Computed values

formula; space group; case; theory; lowest optical phonon at the zone centre (negative if imaginary) [cm⁻¹]
HfPtS4; P2/m, #10; -3% uniaxial strain along [001]; PBE+D3(BJ); -83.10